{"compound": "LaNd2Co", "space_group": "Pnma", "method": "r2SCAN", "V/N [A^3/atom]": 29.0}
{"compound": "Mg2SeS", "space_group": "R-3m, rhombohedral", "method": "r2SCAN", "V/N [A^3/atom]": 18.9}
{"compound": "Fe3Ga2Ge4", "space_group": "Cmcm", "system": "no spin", "method": "r2SCAN", "V/N [A^3/atom]": 13.5}
{"compound": "Ti2NbSn", "space_group": "Cmcm, orthorhombic", "method": "r2SCAN", "V/N [A^3/atom]": 18.0}